1. CuAu-type In0.5Ga0.5As, Ga-site Sb (SbGa), an ordered alloy, in its lowest form at each charge: DD-r2SCAN (remark: not checked against measurements) relaxation volume (charge state +1, electron reservoir at the VBM) 20.2 Å3, defect relaxation volume in charge state +1 at EF = E_CBM 36.2 Å3, biaxial strain coefficient of the formation energy ((001) plane, tensile strain positive) in charge state +1, Fermi energy at the valence-band maximum -132 meV/%, strain derivative of the defect formation energy, dE_f/dε, for uniaxial tensile stress along [100] (tetragonal cell axes), q = +1, EF at the VBM -65 meV/%
2. Cl/Mo(110) at a coverage of 7.2 atoms/nm², recoil ejection of MoCl2 from the surface, kick along the outward normal to the group MoCl2 as a whole with ligands that it shared with its neighbours, which has 10 Mo-Mo and 4 Cl-Mo bonds to the surface and whose Mo lies 1.90 Å below the highest atom, 0.84 nm² cell at 0 K, one trajectory after a recoil of 9.827 eV: r2SCAN molecular dynamics MoCl2 displacement along the outward normal at t = 16.03 fs 0.520 Å, MoCl2 displacement along the outward normal at t = 32.97 fs 1.01 Å, MoCl2 displacement along the outward normal at t = 54.46 fs 1.53 Å, MoCl2 displacement along the outward normal at t = 79.67 fs 2.05 Å, MoCl2 displacement along the outward normal at t = 105.93 fs 2.50 Å, MoCl2 displacement along the outward normal at t = 146.12 fs 3.05 Å
3. α-quartz SiO2, B–Na complex (B_Si–Na_i), charge +1, spin 1/2, about C1 symmetry: DD-PBE0 on HSE06 geometries (remark: not fully relaxed) total spin population on the B atoms 0.00 electrons, total spin population on the Na atoms 0.00 electrons, total spin population on the O atoms 1.01 electrons, total spin population on the Si atoms -0.01 electrons
4. TiF4* → TiF3* + F* on the Si/Ti-terminated C54-TiSi2(131) surface (lattice parameters a < b < c): RPBE//rev-vdW-DF2 (remark: the barrier may be too low, as DFT didn't follow the whole path) ETS − EIS, with the adsorbed reactant as initial state 0.21 eV, ETS − E(gas-phase reactant) -1.38 eV
5. C (Fd-3m), Mg on C's site next to a vacancy of C, net spin 1 μB at charge +1 and 0 μB at charge 0: r2SCAN (remark: the spin is unsure; may be a broken-symmetry spin state; such values missed their lab check) emission FWHM at 0 K for electron capture in charge state +1 0.22 eV
6. hydroxylated m-HfO2(001) slab with 7.6 bridge-bonded OH per nm² of surface, C atom (in C8H26N4Zr; bonded to 3 H and N; one of 8 alike) of reacted Zr(NMe2)4 (turned into C8H26N4Zr (with H2 from the slab, on O)), coverage 0.95 per nm²: PBEsol ΔSCF on r2SCAN+rVV10 geometries (remark: its lab check passed, but had no case like this; other products may be lower) C 1s BE (vs. E_vac of the adsorbate-free surface, one-point calibration to experiment) 291.17 eV
7. TaCl5* on Si-terminated TaSi2(10-12) precovered with 11.8 Si*/nm², 1.53 nm² cell: optB88-vdW//rev-vdW-DF2 (remark: the same calculation in rev-vdW-DF2 missed its lab check on clean surfaces; a ligand has nearly left the adsorbed molecule) adsorption energy E_ads (negative = bound) -1.35 eV
8. isolated Rh adatom on 1 ML pseudomorphic Co/Rh(111): transition-state theory on RPBE with PBEsol's prefactor (remark: not checked against measurements; it's partly embedded in the top layer; the added element's arrangement is assumed; only a scale, as the barrier is under 3 kT) single-path hopping rate in the most favorable direction at 25 °C 1.2e+12 s⁻¹, single-path hopping rate in the most favorable direction at 100 °C 1.5e+12 s⁻¹, single-path hopping rate in the most favorable direction at 250 °C 2e+12 s⁻¹, single-path hopping rate in the most favorable direction at 400 °C 2.3e+12 s⁻¹
9. Nb3 cluster adsorbed on monolayer MoTe2, lowest flat-lying form: r2SCAN+rVV10 shortest Nb-Nb internuclear distance in the cluster 2.48 Å, d_min(Te_surf) 2.69 Å, Bader net charge on the supported cluster (positive = electron-deficient) 1.39 e, total Hirshfeld spin moment of the cluster 0.9 μ_B, E_adh (vs. isolated cluster at its as-adsorbed geometry, positive if bound) 4.02 eV
10. WC-type TaN, Va_Ta-mediated Ag_Ta diffusion, path: the lowest for long-range travel within one plane: PBEsol (remark: not checked against measurements) ΔP_min, lowest principal value of the transition-state elastic dipole tensor less the orientational average of the ground-state one (P > 0 for expansion) -5.0 eV, middle eigenvalue of ΔP = P_saddle − ⟨P_ground state⟩, with ⟨ ⟩ the average over orientations (positive for lattice expansion) -2.5 eV, largest principal value of the saddle-point elastic dipole tensor relative to the orientationally averaged ground-state dipole tensor (positive for lattice expansion) 10.7 eV
11. ferroelectric orthorhombic ZrO2, Zr-site Rh (RhZr): DD-RSH-CAM dNN(Rh–O) at q = -4 2.03 Å, rhodium displacement from the lattice site in the -4 charge state 1.18 Å, dNN(Rh–O) at q = -5 2.01 Å, rhodium displacement from the lattice site in the -5 charge state 1.29 Å
12. otherwise unpassivated InN(10-10) surface, reaction GeH4(g) + NH2* → NH(GeH3)* + H2(g) (exchange with a surface group; the two bonds swap partners) at a surface In atom, a neighbouring N bears H, 1.61 nm² cell: RPBE//r2SCAN+rVV10 (remark: not checked against measurements; the surface rearranged as it relaxed) adsorption energy before reaction (negative if bound) 0.08 eV, overall reaction energy, from separated reactants to separated products 0.52 eV, reaction energy to the adsorbed product state, referenced to the separated reactants, before desorption 0.57 eV, desorption energy of the volatile product -0.05 eV
13. bare bixbyite Y2O3(111), surface Y atom (bonded to 5 O, and to Cl of the adsorbate; 1.3 Å below the adsorbate-free surface's top heavy atom; one of 2 alike) beside intact adsorbed MoO2Cl2, coverage 0.52 per nm²: PBEsol ΔSCF on r2SCAN+rVV10 geometries (remark: its lab check passed, but had no case like this; partly dissociated, with a bond stretched by over 18%; at best metastable, as a reacted form is lower; less sure for a transition metal in a compound) XPS chemical shift of Y 3d5/2 from the substrate component 0.21 eV
14. cubic TiN (Fm-3m), randomly distributed Cu_Ti substitutional defects, 2.9 per 100 lattice sites, or 6% of the Ti sites: PBEsol minimum interatomic distance r_min for Cu-Cu pairs 2.58 Å, shortest Cu–Ti distance 2.74 Å, shortest Cu–N distance 1.99 Å, minimum interatomic distance r_min for Ti-Ti pairs 2.88 Å, shortest Ti–N distance 2.03 Å, minimum interatomic distance r_min for N-N pairs 2.83 Å
15. amorphous In-Ga-Zn-O (In:Ga:Zn = 3:1:2), metal with a share of the trapped electrons at an O vacancy holding one H (charge -1; with two electrons trapped on metals): r2SCAN ΔSCF (remark: not checked against measurements; a learned potential made the glass; without the cell's charged background, about 0.2 eV higher per unit of positive charge; most sites may ionize in a larger cell; some sites aren't minima in HSE06; some sites include a lasting rearrangement of the glass; most sites are probably less stable than at charge +1) mean In 3d binding energy of the 7 sites bound to 5 O minus that of all In atoms in the defect-free film -0.34 eV
16. Ru(0001) + 1/4 ML O (hcp hollows, 2×2), band of the C-H stretch of CH bonded to two C and Pt (4 modes per cell) at the reacting site after the step Pt(MeCp)Me3 → C9H15Pt* + H* (Pt(MeCp)Me3 dissociates at a C-H bond of the ring's methyl), 1.0 nm² cell: PBEsol (remark: such values missed their lab check in r2SCAN+rVV10; the product may have lower forms) harmonic vibrational frequency (intensity-weighted average) 3148 cm⁻¹